Bi3YO4Se2 (#38) by DFT-r2SCAN → heat of formation -1.6 eV atom⁻¹
GaBiO3 (#14), neutral V_O center (next to 2 Ga), vs. pure elements, 40 atoms/cell by DFT (LDA) (remark: doubtful: it includes the strain energy of another functional's geometry) → energy of formation 4.8 eV